Calculated properties

| crystal | space group | case | theory | activation energy for zinc migration by the vacancy mechanism along the most favourable path, calculated with HSE06 [eV] |
|---|---|---|---|---|
| K2Zn3Se4 | Ibam | ion: Zn, by: vacancy, directions: 1 | HSE06 (on a learned potential's structures, which DFT didn't relax again where its forces were small, with any size correction from that potential's own relaxations, and in HSE06's lattice) | 0.45 |